MACE-MPA-0 (machine-learned potential) gives AuFeO₂ (C2/m) (remark: doubtful) a K0 of 133 GPa.
PBE predicts that CoNiSi4 (C2/m) has a DOS near EF (about ±0.4 eV) of 0.196 states/eV per atom.